- LiSr2Ge3(010) (No. 58), 17.6-Å-thick slab: PBE density of states within about 0.2 eV of the Fermi energy 0.190 states/eV per atom
- HfMoP(10-10) (No. 189), 12.0-Å-thick slab: PBE surface energy σ 2.23 J/m²
- ordered Al0.5Ga0.5 (No. 123): r²SCAN density of states within about 0.4 eV of the Fermi energy 0.350 states/eV per atom
- o-P2O5, neutral vacant O site (Va_O) (site 3 of 3), 42 atoms per supercell: PBEsol average outward displacement of the defect's nearest neighbors -0.254 Å, largest displacement of a host atom 0.362 Å